First-principles data

Within r2SCAN-D4/SMD//B3LYP-D4, the aqueous oxidation of the Si-Si bond of Si(OH)3-SiH2PH2 (a cluster model of phosphorus-doped silicon) by peracetic acid (3 extra explicit H2O, [etchant] = 1 M, multistep oxidation pathway) (remark: this method missed its lab check) is found to have a Gibbs energy of the reactant complex relative to the separated reactants (25 °C) of 11.9 kJ/mol, a Gibbs energy of the first transition state relative to the separated reactants (Si-O forms and H transfer, 25 °C) of 67.8 kJ/mol, a Gibbs energy of the first intermediate relative to the separated reactants (adduct, 25 °C) of 43.7 kJ/mol, a Gibbs energy of the second intermediate relative to the separated reactants (adduct, 25 °C) of 37.1 kJ/mol, a Gibbs energy of the third transition state relative to the separated reactants (Si-O forms, Si-Si breaks, O-O breaks and H transfer, 25 °C) of 31.3 kJ/mol and a Gibbs energy of the product complex relative to the separated reactants (25 °C) of -525.2 kJ/mol.
Within ωB97M(2) with measured sublimation enthalpies, the reaction Ru(acac)2(CO)2(g) → Ru(s) + 3 C2H4(g) + 6 CO(g) + H2(g) (acac: acetylacetonate) (remark: the same calculation in ωB97M-V missed its lab check) is found to have a reaction enthalpy at 298 K of 6.58 eV.
Within DFT-r2SCAN, the recoil ejection of SiH2F from the surface of Si(111), with one H on each top Si atom, then modified (added HF: 3.5 per nm²) (kick along the outward normal to the group SiH2F as a whole, which has 1 Si-Si bond to the surface and whose Si lies 0.64 Å below the highest atom, 1.15 nm² cell at 0 K) (remark: Bader's method divides the host's own bonds unreliably) is found to have a Bader charge of the kicked Si (before the kick) of 2.04 e and a mean Bader charge of the Si bonded to it (before the kick) of 0.58 e.
Ge(100) slab with I surface coverage of 7.8 atoms per square nanometre, built from the bare p(2×2) surface with buckled dimers (in-plane supercell area: 1.28 nm2) was studied in r2SCAN+rVV10 (remark: a rebuilt layer, which a real surface needn't reach), where its number of broken back bonds in the cell equals 6.
A Zr_Hf-W_Hf pair in monoclinic HfO₂ (charge 0, spin 1, about C1 symmetry, nucleus: Zr with 7 O at 2.04 to 2.27 Å, part of the defect, 3.91 Å from the atom with the most spin) was studied in PBEsol on HSE06 geometries (remark: not checked against measurements), where its quadrupole coupling eQVzz/h of ⁹¹Zr equals -26.0 MHz.
A Li_Ga-Al_Ga pair in wurtzite GaN (space group P6₃mc) (M_tot = 3 μ_B at q = +1, M_tot = 2 μ_B at q = 0) was studied in HISS (remark: the same atoms are lower as another defect; the spin is unsure; from an extrapolated curve; such barriers missed their lab check, and real ones can be far lower), where its classical capture barrier from the configuration-coordinate curves (electron capture at charge +1) equals 2.35 eV.
Within rev-vdW-DF2, CHCHCCCH adsorbed on the Co/Si termination of CoSi₂(110) (remark: the surface itself rearranges) is found to have a shortest bond from adsorbate C to surface Si of 1.87 Å, a shortest bond from adsorbate C to surface Co of 1.97 Å, a C-H bond length within the adsorbate of 1.10 Å and a longest C-C bond length within the adsorbate of 1.48 Å.
SiH₃CH₃ adsorbed on (100)-oriented, Co/Si-terminated CoSi after prior adsorption of 4.3 PF₃ per nm² (periodic surface cell of 1.17 square nanometres) was studied in rev-vdW-DF2 (remark: this method missed its lab check on clean surfaces), where its adsorption energy (negative if bound) equals -1.12 eV.
the reaction TiCl4* → TiCl3* + Cl* on Al-terminated Al3Ti(110) precovered with 17.1 H per nm² (1.4 nm² cell) was studied in optB88-vdW//rev-vdW-DF2 (remark: the same calculation in rev-vdW-DF2 missed its lab check on clean surfaces' barriers; an adsorbed state may be short-lived; the search may have missed a lower arrangement of the layer), where its activation barrier from the adsorbed reactant equals 0.11 eV.
Within HSE06-D3(BJ)//r2SCAN+rVV10, the reaction C(CH3)3* → H* + CH2C(CH3)2(g) (β-hydride elimination; the group's β H atom goes to a surface Sb atom that is bonded to its site) at two bonded surface atoms (Ga-C(CH3)3 and bare Sb) on otherwise clean GaSb(110) (1.58 nm² cell) (remark: not checked against measurements; a lower path may exist) is found to have an activation barrier (from the start of the path) of 1.90 eV and a reverse barrier (from the adsorbed products) of 0.52 eV.
the reaction chd* → cyclo[CH2CHCHCHCHCH]* + H* on Ir(111) precovered with 2.5 Me-amd per nm² (1.61 nm² cell, Me-amd: N,N'-dimethylacetamidinate, chd: 1,3-cyclohexadiene) was studied in harmonic transition-state theory on r2SCAN+rVV10//rev-vdW-DF2 (remark: the same calculation in rev-vdW-DF2 missed its lab check on clean surfaces' barriers; may be too fast, as any rise to the separated fragments isn't counted), where its log10 of the forward rate constant in s⁻¹ (200 °C) equals 6.7, its log10 of the forward rate constant in s⁻¹ (300 °C) equals 7.8 and its log10 of the forward rate constant in s⁻¹ (400 °C) equals 8.6.
Au_Ti in rutile (TiO₂) (m = 1 μB (q = 0) and 0 μB (q = -1), metastable geometry for q = 0 and -1) was studied in HSE06 + one-dimensional multiphonon theory (remark: one charge is never the lowest (negative U); depends on the cell's size; the host also self-traps holes; a lower state was found; other routes probably dominate; depends on where the coupling is taken; such values missed their lab check badly, and real capture can be far faster), where its direct multiphonon capture cross-section at 300 K (hole capture at charge -1) equals 1.6e-18 cm², its direct multiphonon capture cross-section at 150 K (hole capture at charge -1) equals 1.9e-18 cm², its direct multiphonon capture cross-section at 450 K (hole capture at charge -1) equals 1.5e-18 cm², its direct multiphonon capture coefficient at 300 K (hole capture at charge -1) equals 1.2e-11 cm³/s and its activation energy of the capture cross-section near 300 K (hole capture at charge -1) equals 0.00 eV.